Simulation summary

We ran LDA on CsHgInI<sub>6</sub> [P312, no. 149] and found that its computed band gap E<sub>g</sub> is 1.50 eV.
When PbCdTe<sub>2</sub> [P3m1, no. 156] is calculated with r2SCAN+rVV10 (remark: without LO-TO splitting), the highest optical phonon frequency at Γ is 168 cm-1.
We ran HISS on MgZr<sub>2</sub>In [Cmmm, no. 65] and found that its cell volume per atom is 21.8 Å3/atom.
When CaY<sub>2</sub>AlO [P4/mmm, no. 123] is calculated with PBEsol (remark: without LO-TO splitting), the highest optical phonon frequency at Γ is 412 cm-1.
We ran PET-MAD-S 1.6+D3(BJ) (machine-learned potential) on HgAlSCl [P3m1, no. 156] and found that its C44 is 5.24 GPa and its Poisson's ratio (Hill) is 0.280.
We ran r2SCAN+D3(BJ) on Bi2TaNbO8 [C2] and found that its mean high-frequency relative permittivity is 6.009 and its long-wavelength refractive index n<sub>∞</sub> averaged over polarisation directions is 2.451.
We ran LDA on Ga<sub>2</sub>Al<sub>2</sub>N<sub>3</sub>P [Cmm2, no. 35] (biaxial ε<sub>∥</sub> = +1.5%, (001) plane) and found that its computed band gap E<sub>g</sub> is 0.28 eV.
We ran r²SCAN on Si<sub>2</sub>Se<sub>3</sub>S [C2, no. 5] and found that its D<sub>calc</sub> is 3.541 g/cm^3, its mean nearest-neighbour (NN) spacing is 2.216 Å, its unit-cell parameter a is 10.61 Å, its b-axis lattice constant is 5.861 Å, its unit cell dimension c is 5.763 Å and its β angle of the conventional unit cell is 121.7 deg.